With PBEsol ΔSCF on r2SCAN+rVV10 geometries, we obtain for a surface O atom (bonded to O and 5 La; 3.5 Å below the adsorbate-free surface's top heavy atom) beside reacted ClF3 (split into ClF2 (on La) and F (on La)) on hydroxylated hexagonal La2O3(0001) with a surface OH concentration of 10.0 × 10¹⁴ cm⁻² (areal coverage of 0.83 per square nanometer) (remark: its lab check passed, but had no case like this; one of several forms of this termination; the surface is metastable, as it has a lower form; the substrate's O line converged slowly; other products may be lower; a little less sure, as it converged slowly) an O 1s core-level shift with respect to the substrate line of 2.97 eV.
Calculations on an O atom (neighbours Ga at 1.94 Å (which has 5 O), Zn at 1.97 Å (4 O), In at 2.20 Å (5 O), In at 2.33 Å (4 O); 2.62 Å from the defect) at an O vacancy with one H 2.5 Å away (charge 0; as H on metal; the missing O was bonded to 2 In and 2 Zn; the metals nearest to the vacant site are In at 2.3 Å, Zn at 2.4 Å, Zn at 2.4 Å, In at 2.8 Å and Zn at 2.9 Å) in amorphous InGaZnO4 with r2SCAN meta-GGA (remark: not checked against measurements; a learned potential made the glass; it may ionize in a larger cell; this form is never the stable one in HSE06) yield a ¹⁷O isotropic hfcc of -95.0 MHz, an oxygen-17 principal hyperfine parameter A of smallest magnitude of -87.0 MHz, an intermediate-magnitude principal component of the oxygen-17 hyperfine interaction of -87.0 MHz and a ¹⁷O HFC tensor principal value of greatest magnitude of -109 MHz.
Calculations on Ni(C2H5)Cl* → Ni(C2H4)Cl* + H* on the Al-terminated Ni2Al3(10-11) surface with harmonic transition-state theory on rev-vdW-DF2 (remark: this method missed its lab check on barriers; a bond is so stretched that an adsorbate may be little more than its pieces; the barrier may be too low, as DFT didn't follow the whole path) yield a common logarithm of the rate constant of the back reaction in s⁻¹ per site, at 300 °C and unit coverages of 8.6.
With optB88-vdW//rev-vdW-DF2, we obtain for the reaction SiCl3* → SiCl2* + Cl* on Ni-terminated δ-Ni2Si(100) (axes b < a < c) precovered with 13.4 Si per nm² (in-plane cell area 1.05 nm²) (remark: the same calculation in rev-vdW-DF2 missed its lab check on clean surfaces' barriers; the surface itself rearranges; the barrier may be too high, as the path starts above the reactants' lowest state; the saddle has no imaginary mode on a rigid slab) an activation energy from the adsorbed reactant of 0.64 eV.